Calculated properties

Formula & Space group & System & Method & Remark & Result \\
\hline
amorphous Ga-Zn oxide (Ga:Zn = 1:5) & - & Zn atom (bonded to 4 O at 1.96 to 2.01 Å) (the lower in coupling of 2 such), defect-free, quenched sample 7 & LAK on r2SCAN geometries & such values missed their lab check; a learned potential made the glass & C_Q(⁶⁷Zn) -11.2 MHz \\
interstitial Ag in H-free amorphous SiOC at 9% C & - & q = 0, mean over supercells & r2SCAN & the glass is a bond-switching model & Bader charge of Ag in the initial state of the migration 0.28 e; total spin magnetic moment at the initial NEB endpoint 1 Bohr magnetons; closest-atom distance from Ag at the starting site for migration 2.79 Å; deformation energy of the glass, initial site of the hop 1.03 eV \\
thermal ALD of Ru on Ru(10-11) from Ru(CH2CHCHCH2)(PhEt), then O2, then H2 & - & doses: 10 Pa for 2 s then 100 Pa for 10 s then 100 Pa for 10 s, with 5 s purges, PhEt: ethylbenzene & a mean-field microkinetic model on rev-vdW-DF2 (worse than guessing on published processes) & this model missed its lab check; the precursor already loosens a ligand as it lands; the model has no sink for the precursor's carbon, so any that stays limits growth; saturation is unsure, as dense layers rebuild the surface; the precursor may go on decomposing, so the real window may end far lower; the film may be impure & lower limit of the ALD temperature window (scanned from 50 to 400 °C) 125 °C \\
ferroelectric LiTaO3 & R3c & Pt on Li's site & DD-RSH-CAM & spin-orbit coupling matters here, and is left out; less sure for a partly filled d or f shell; a charge may not be stable; the carriers may be the host's own & (5+/4+) thermodynamic transition level above the valence band edge 1.22 eV; (5+/4+) thermodynamic transition level below the conduction band edge 5.33 eV; (4+/3+) thermodynamic transition level above the valence band edge 1.32 eV; (4+/3+) thermodynamic transition level below the conduction band edge 5.22 eV \\
hydroxylated m-HfO$_{2}$(-111) with 2.3 terminal and 2.3 bridging OH per nm² & - & reaction O-H* + TaF5 → O-TaF4* + HF (first ligand exchange), 1.31 nm² surface cell & rev-vdW-DF2//r2SCAN+rVV10 & not checked against measurements & adsorption energy prior to reaction (negative values indicate binding) -3.10 eV; energy of the separated products relative to the separated reactants -1.36 eV; E(separated products) − E(separated reactants) at the best site found -1.79 eV; ΔE (separated reactants → adsorbed products, before desorption) -1.96 eV; energy of desorption of the volatile reaction product 0.60 eV \\
tetragonal ZrO$_{2}$ (P42/nmc) whose O sites are 1.56% vacant, uncompensated & - & epitaxially matched to polar-phase (111) at -2% in-plane biaxial strain, oriented to minimize its own energy, Zr$_{32}$O$_{63}$ cell & LDA & the same calculation in r2SCAN+rVV10 missed its lab check & energy relative to the polar orthorhombic Pca2_1 film -11.7 meV per formula unit \\
amorphous phase of InGaZnO$_{4}$ (270 K/ps quench) & - & Zn atom (bonded to 3 O and 1 H; to 4 O without the defect; 1.73 Å from the defect) at an O vacancy holding one H (charge -1; as H on metal; the missing O was bonded to 1 In, 1 Ga and 2 Zn; nearest metals Ga at 1.7 Å, Zn at 1.9 Å, In at 2.1 Å, Zn at 2.2 Å and Zn at 3.4 Å) & r2SCAN & such values missed their lab check; a learned potential made the glass; metals trap two of the electrons, and in HSE06 such forms are almost never as stable as charge +1 & C_Q(⁶⁷Zn) 31.2 MHz; asymmetry η$_{Q}$ of the quadrupole coupling tensor 0.54 \\
a bilayer of GaSe-type Ga2SeTe (Se-Ga-Ga-Te from the bottom) on ZrSe2 sliding from AbC AbbA to AbC BccB stacking & - & sites lettered from the bottom, anions in capitals, strained to a common lattice & r2SCAN+rVV10 & not checked against measurements & interlayer binding energy (in AbC AbbA stacking) 16.15 meV/Å²; sliding barrier height leaving AbC AbbA stacking 24.59 meV per unit cell; sliding barrier per area out of AbC AbbA stacking 1.912 meV Å⁻²; ΔE$_{s}$ per unit cell, starting from AbC BccB stacking 7.89 meV per unit cell \\
α-Al$_{2}$O$_{3}$(0001) slab with a fluorinated surface holding 10.2 F per nm² & - & ligand transfer F* + GaCl3 → Cl* + GaFCl2, which hands Cl to a top Al atom (originally bonded to 2 O and 2 F), surface unit cell of 1.37 nm² & r2SCAN+rVV10 & the starting site has a lower form & ZPVE correction to the activation barrier from the adsorbed state -0.01 eV; zero-point energy correction to the transition-state energy, relative to the separated reactants 0.02 eV; zero-point energy change upon adsorption prior to reaction 0.02 eV; ΔZPE of reaction (separated reactants → separated products) -0.01 eV \\
GeSe$_{2}$ glass & - & one CO2 molecule, static, min.-energy site, 1 cell, d(center–nearest atom) = 1.73 Å in pristine glass, min. contact d(O···Se) = 3.04 Å & r2SCAN+rVV10 & a learned potential made the glass; counted from a lower form of the glass & highest harmonic normal-mode frequency of the gas species with the glass network fixed 2390 cm^-1; ω$_{harm}$ of the guest (2nd highest mode, fixed host) 1350 cm^-1; harmonic wavenumber ν̃ of the 3rd highest guest mode in a rigid glass matrix 630 cm^-1; ω$_{harm}$ of the guest (4th highest mode, fixed host) 600 cm^-1; ω$_{harm}$ of the guest (5th highest mode, fixed host) 130 cm^-1; ω$_{harm}$ of the guest (6th highest mode, fixed host) 100 cm^-1 \\
amorphous mixed oxide of indium, gallium and zinc in the atomic proportions 1:3:2 & - & O atom (bonded to 1 In, 1 Ga and 1 Zn; to 1 In and 2 Zn without the defect; 3.52 Å from the defect) at interstitial H (charge -1; as a hydroxyl; nearest metals Zn at 2.3 Å, Zn at 2.4 Å, Ga at 2.6 Å, In at 2.6 Å and In at 3.0 Å) & r2SCAN & such values missed their lab check; a learned potential made the glass; metals trap two of the electrons, and in HSE06 such forms are almost never as stable as charge +1 & nuclear quadrupole coupling constant C_Q of ¹⁷O 3.57 MHz; asymmetry η$_{Q}$ of the quadrupole coupling tensor 0.68 \\
SiO$_{2}$(101) (α-cristobalite, 4.9 single silanols/nm²) & - & reaction In-O-H* + ZnEt2 → In-O-ZnEt* + C2H6 (next cycle's ligand exchange; following O-H* + InMe3 → O-InMe2* + CH4 and then O-InMe2* + H2O → O-InMe(OH)* + CH4 and then O-InMe(OH)* + H2O → O-In(OH)2* + CH4; the grafted In is bonded to one O and one OH of the surface), 1.63 nm² surface cell & r2SCAN+rVV10 & other bonds change too; the starting surface has a lower form & calculated energy gap of the reacted thin slab including surface states once any gaseous product has left 3.12 eV \\
a Si vacancy near the interface of pseudomorphic Si on Si0.75Ge0.25(001) & - & 2.1 Å into the Si0.75Ge0.25 from interface 1, at a site bonded to 4 Si & HSE06 & one site in one model; a nearby site is lower; a lower state of another sort isn't counted; this method missed its lab check & Hubbard U of the defect level, U_eff, with q = +1 as the middle charge state 0.16 eV; Hubbard U of the defect level, U_eff, with q = 0 as the middle charge state 0.44 eV; Hubbard U of the defect level, U_eff, with q = -1 as the middle charge state 0.13 eV \\
single Mo adatom at an A step (with a square microfacet) of fcc Co(111) & - & - & transition-state theory on RPBE & the same calculation in r2SCAN+rVV10 missed its lab check on barriers; the adatom is metastable, as it's lower once it enters or rearranges the surface; functionals disagree on its spin & terrace diffusion hop rate per path at 25 °C 1.2e+07 s⁻¹; terrace diffusion hop rate per path at 100 °C 1.5e+08 s⁻¹; terrace diffusion hop rate per path at 250 °C 2.6e+09 s⁻¹; terrace diffusion hop rate per path at 400 °C 1.3e+10 s⁻¹ \\
MoI$_{4}$* → MoI$_{3}$* + I* on Mo-precovered, Si-terminated tetragonal MoSi$_{2}$(112) (19.4 Mo/nm²) & - & 1.24 nm² surface supercell & optB88-vdW//rev-vdW-DF2 & the same calculation in rev-vdW-DF2 missed its lab check on clean surfaces' barriers; the barrier may be too high, as the path starts above the reactants' lowest state; the surface itself rearranges; the layer rearranges into a lower form than its reference; only an estimate, as no saddle converged; further bonds break past the saddle & E$_{TS}$ − E(gas-phase reactant) -7.96 eV \\
amorphous mixed oxide of indium, gallium and zinc in the atomic proportions 1:4:1 & - & O atom (neighbours Ga at 1.82 Å (which has 4 O), Zn at 1.87 Å (4 O), Zn at 1.95 Å (4 O)), quenched sample #6, defects: none, rearranged to lower energy, broadening: 1 eV, energy calibration: measured ZnO peak & LAK with a full core hole on r2SCAN geometries & not checked against measurements; a learned potential made the glass & absorption cross-section at the only O K-edge peak 1.35 Mb \\